crystal & space group & system & functional & result & experiment \\
\hline
RuNiCl$_6$ & - & isolated sheet & RPBE & electron affinity 5.75 eV & - \\
oldhamite (calcium sulphide) & - & - & DFT (PBE) & calculated density 2.562 g/cm3; mean NN distance 2.859 angstrom; lattice parameter a 5.718 angstrom; average distance from the Ca site to its 6 nearest neighbors 2.859 angstrom & density 2.6 g/cm³ (cubic), a = 5.697 Å \\
phenacite-type germanium(IV) nitride & - & (0001) biaxial strain, ε = -0.5% & SevenNet-0 (machine-learned potential) & cell volume per atom 12.6 Å3/atom & - \\
In$_2$SSe$_2$ & P$\bar{3}$m1, trigonal & (0001) biaxial strain, ε = +1% & DFT-LDA & energy difference ΔE with respect to the unstrained lattice 1.781 meV atom⁻¹; direction-averaged in-plane stress σ$_{ip}$ (positive for tension) 1.216 GPa & - \\